Computed values

| compound | symmetry | functional | average electronic part of the relative permittivity | direction-averaged n(0) |
|---|---|---|---|---|
| Br$_4$Cs$_3$Fr$_2$H | #8 | r2SCAN meta-GGA | 2.547 | 1.596 |
| Br$_2$HfI$_4$Tl$_2$ | #12 | DFT (PBEsol) | 5.711 | 2.390 |